Simulation summary

amorphous InZnO_x (In/Zn = 1/1), Zn atom (bonded to 4 O; 3.13 Å from the defect) at an O vacancy (charge 0; the missing O was bonded to 4 In; nearest metals In at 1.7 Å, In at 2.2 Å, In at 2.3 Å, In at 2.6 Å and Zn at 3.1 Å)
functional: LAK on r2SCAN geometries
remark: such values missed their lab check; a learned potential made the glass; includes a lasting rearrangement of the glass
QCC C_Q for Zn-67: 16.1 MHz